{"formula": "am-InGaZnO4", "case": "11 non-hydroxyl O atoms (those within 4 Å of the defect) at interstitial H (charge -1; as a hydroxyl; nearest metals Zn at 2.2 Å, Ga at 2.4 Å, Ga at 2.6 Å, In at 2.7 Å and Ga at 3.1 Å)", "xc": "r2SCAN meta-GGA", "remark": "not checked against measurements; a learned potential made the glass; the structure isn't a minimum in HSE06; metals trap two of the electrons, and in HSE06 such forms are almost never as stable as charge +1; includes a lasting rearrangement of the glass; without the cell's charged background, about 0.2 eV higher per unit of positive charge", "mean initial-state chemical shift in O 1s binding energy with respect to the same sites in the defect-free host [eV]": -0.03}